1. rutile-type silicon(IV) oxide, under an applied pressure of 6 GPa: vdW-DF-cx (remark: doubtful: it includes the strain energy of another functional's geometry) relative enthalpy ΔH vs. the I4/mmm polymorph -545.4 meV/atom